Computed values

1. Nb2Ag (space group C2/m): DFT-PBEsol DOS within ~0.4 eV of EF 0.665 states/eV per atom, maximum zone-centre vibrational frequency of the computational cell 241.6 1/cm
2. YAgAuIn (space group I-4m2, No. 119): DFT (LDA) DOS within ~0.4 eV of EF 0.385 states/eV per atom, maximum zone-centre vibrational frequency of the computational cell 192.4 1/cm
3. Sc8Zr2ZnIn (space group I4/mmm, No. 139): r2SCAN+SOC DOS within ~0.4 eV of EF 1.238 states/eV per atom
4. L11 CuNi (space group R-3m, No. 166): DFT-HSE06 (remark: doubtful) DOS within ~0.4 eV of EF 0.186 states/eV per atom, DOS spin polarization near EF 28.88 %, maximum zone-centre vibrational frequency of the computational cell 262.2 1/cm, largest atomic spin magnetic moment 1.159 μ_B
5. Mg2Pd3As (space group C2/m): DFT-PBEsol DOS within ~0.4 eV of EF 0.365 states/eV per atom, maximum zone-centre vibrational frequency of the computational cell 297.5 1/cm
6. YSc3S4 (space group Pm-3m, No. 221): DFT-PBEsol DOS within ~0.4 eV of EF 0.507 states/eV per atom, maximum zone-centre vibrational frequency of the computational cell 370.6 1/cm, energy relative to the composition-weighted average of YS and ScS in their Fm-3m forms 33.12 meV per atom
7. VSi5C6 (space group P3m1, No. 156): vdW-DF-cx DOS within ~0.4 eV of EF 0.186 states/eV per atom, DOS spin polarization near EF 18.32 %, largest atomic spin magnetic moment 0.637 μ_B
8. FeRuRh10 (space group C2/m, No. 12): DFT-r2SCAN (remark: not the ground state) DOS within ~0.4 eV of EF 1.138 states/eV per atom, DOS spin polarization near EF 10.24 %, maximum zone-centre vibrational frequency of the computational cell 250.1 1/cm, largest atomic spin magnetic moment 3.431 μ_B, energy relative to the composition-weighted average of RuRh5 and FeRh5 in their Cmmm forms -4.280 meV per atom
9. RhAu2Zn3 (space group P4/mmm, No. 123): SOGGA DOS within ~0.4 eV of EF 0.268 states/eV per atom
10. IrB2 (space group Pmmn, No. 59): LDA (VWN) DOS within ~0.4 eV of EF 0.273 states/eV per atom
11. HfCo2In (space group Immm, No. 71): DFT-r2SCAN DOS within ~0.4 eV of EF 0.629 states/eV per atom, DOS spin polarization near EF -5.14 %, maximum zone-centre vibrational frequency of the computational cell 219.7 1/cm, largest atomic spin magnetic moment 0.885 μ_B
12. Ti4PtS5Se5 (space group P3m1, No. 156): DFT-r2SCAN DOS within ~0.4 eV of EF 0.263 states/eV per atom